When the reaction SiH2CH3* + H* → SiH2* + CH4(g) (elimination from an adsorbed fragment; the group's CH3 leaves with the other site's H) at neighbouring atoms of two dimers in one row (Ge-SiH2CH3 and Ge-H) on otherwise H-covered Ge(001)-2×1 (2.56 nm² cell) is calculated with HSE06-D3(BJ)//r2SCAN+rVV10 (remark: not checked against measurements; a lower path may exist; a spin crossing wasn't calculated; a state with two lone dangling bonds may have a lower, spin-polarized form), the activation barrier is 2.46 eV.
We ran r2SCAN+rVV10 on the etch step (*Ge)(*Si)(*SiCl)GeCl + Cl(g) → (*Si)(*SiCl)GeCl2 + *Ge• (Cl• breaking the Ge-Ge back bond) on Si0.5Ge0.5(100)-(2×1), with one Cl on each dimer atom (at a site where one Ge atom starts bonded to Cl at 2.16, Si at 2.41, Si at 2.47, Ge at 2.44 Å, 1.22 nm² cell) (remark: this method missed its lab check on barriers; a structure isn't fully relaxed; its electronic state is in doubt; one random arrangement of the alloy; other bonds change too; semilocal DFT tends to lower or remove radicals' barriers; the saddle may be that of another motion) and found that its activation barrier (from an intermediate) is 0.34 eV, its reverse barrier (from an intermediate) is 1.30 eV and its overall barrier (largest rise from any state to a later one) is 0.34 eV.
When the etch step (*O)3SiF + HF(g) + HF(g) → (*O)2SiF2 + *OH + HF(g) (HF breaking the Si-O back bond, with a second HF as the proton's relay) on a-SiO$_{2}$ with 4.1 OH/nm² (site with one Si atom initially bonded to one F (1.59 Å) and three O (1.60, 1.62, 1.63 Å), 1.45 nm² surface cell) is calculated with ωB97M-V//r2SCAN+rVV10 (remark: r2SCAN+rVV10 missed its lab check on barriers; a higher saddle may lie on the way; one patch of a glass that a learned potential made; one site of one small amorphous model; the reference surface relaxed to a lower form; the surface is metastable, as it has a lower form), the activation barrier (from the adsorbed state) is 1.16 eV, the transition-state energy (relative to the separated reactants) is 0.09 eV and the reverse barrier (from the adsorbed products) is 1.57 eV.
When the etch step (*N)2SiF2 + HF(g) + NH3(g) → (*N)SiF3 + *NH + NH3(g) (HF breaking the Si-N back bond, with NH3 as the proton's relay; once the site has reacted with 1 HF; the site also has a dative bond to *NH2) on β-Si3N4(0001) with 6.0 NH2 and 6.0 NH per nm² (1.50 nm² cell) is calculated with r2SCAN+rVV10 (remark: this method missed its lab check on barriers), the activation barrier (from the adsorbed state) is 1.47 eV, the transition-state energy (relative to the separated reactants) is 0.02 eV and the reverse barrier (from the adsorbed products) is 1.15 eV.
When the reaction Si-H* + GaEt3 → Si-Et* + GaHEt2 (ligand's swap with surface hydrogen) on H-terminated Si(100)-(2×1) with one H per dimer atom (calculated in a cell of 1.18 square nanometers) is calculated with HSE06-D3(BJ)//r2SCAN+rVV10 with a ωB97M-V cluster correction (remark: not checked against measurements), the activation barrier (from the adsorbed state) is 1.24 eV, the transition-state energy (relative to the separated reactants) is 0.55 eV, the reverse barrier (from the adsorbed products) is 1.31 eV and the overall barrier (largest rise from any state to a later one, desorption included) is 1.24 eV.
When the reaction SiH(NMe2)3 → SiH(NMe2)2* + NMe2* (dissociative adsorption) on bare α-Al2O3(0001) (1.37 nm² cell) is calculated with RPBE//r2SCAN+rVV10 (remark: r2SCAN+rVV10 missed its lab check on barriers), the activation barrier (from the adsorbed state) is 0.59 eV and the transition-state energy (relative to the separated reactants) is 0.32 eV.